MgRhZnGa (F-43m); HSE06 hybrid DFT; theoretical band gap: 0.00 eV
BaPdZnAl (R3m); HSE06 hybrid DFT; theoretical band gap: 0.00 eV
Zr3TiBi2Sb2 (P3m1); DFT (PBEsol); theoretical band gap: 0.00 eV
Ga2AlP2As (Imm2); HSE12; theoretical band gap: 2.42 eV
Sr2PtO4 (Cmmm), at the lattice parameters of Ca2PtO4; evGW0@r2SCAN; theoretical band gap: 3.11 eV
LaZn3Si (I4mm), at the lattice parameters of LaZn3Al; HSE06 hybrid DFT; theoretical band gap: 0.00 eV
GaAl5PAs5 (P3m1), -2.4% biaxial strain parallel to (0001); evGW0@r2SCAN; theoretical band gap: 2.00 eV
SrCd2Ga2 (I4/mmm); HSE06 hybrid DFT; theoretical band gap: 0.00 eV
YTiSe (P4/nmm); PBEsol+DMFT; theoretical band gap: 0.00 eV
monoclinic gallia, -2% uniaxial strain parallel to [010]; GW (G0W0@r2SCAN); theoretical band gap: 4.62 eV; vs experimental value: unstrained Ga2O3 (C2/m): band gap 4.9 eV (direct)
InAl3SbAs3 (Pm), at the lattice parameters of InGa3SbAs3; r2SCAN meta-GGA; theoretical band gap: 1.12 eV
L12 TiRh3, +3% uniaxial strain parallel to [001]; rSCAN; theoretical band gap: 0.00 eV; vs experimental value: unstrained TiRh3 (Pm-3m): band gap 0 eV (a metal, no gap)
B3N2P (C222), pressurized to 1.5 GPa; DFT (PBEsol); theoretical band gap: 1.16 eV
Cr2InB (P6_3/mmc), at the lattice parameters of Cr2AlB; HSE06 hybrid DFT; theoretical band gap: 0.00 eV
GePb2SiC3Sn (P1); HSE06 hybrid DFT; theoretical band gap: 0.41 eV
InHgBi2As2 (Pm); DFT-LDA; theoretical band gap: 0.00 eV